Within r2SCAN+rVV10, the ligand transfer F* + Al(CH3)3 → CH3* + AlF(CH3)2, which hands CH3 to a top Zn atom (originally bonded to 4 F and 1 O) on fluorinated hexagonal wurtzite (P6_3mc) ZnO(10-10) with 11.9 F/nm² (1.34 nm² slab cell) (remark: the surface is metastable, as it has a lower form) is found to have a r(C–Zn) for the newly formed bond, product of 1.95 Å.